Calculated properties

CH₅N₃ (P2₁2₁2₁, orthorhombic) by r2SCAN+SOC -> valence spin splitting 0.00 meV, conduction spin splitting 0.00 meV
RbPuF₅ (C2/c, monoclinic) by r2SCAN shifted to the HSE06 gap -> refractive index at long wavelengths 1.40, electronic permittivity 1.95, refractive index at 589 nm 1.41, birefringence at long wavelengths 0.049, birefringence at 589 nm 0.049, Abbe number 61
ZnS (P3m1, trigonal) by DFT-r2SCAN -> hole mass (in the ab plane) 1.0 m_e, hole mass (along c) 2.1 m_e [measured: ZnS (hexagonal): hole mass 1.4 m_e (along c, heavy hole); ZnS (α, P63mc): hole mass 0.5 m_e (in the basal plane)]
Ba₄AmRu₃O₁₂ (C2/m, monoclinic) by DFT-r2SCAN -> formation energy -2.31 eV/atom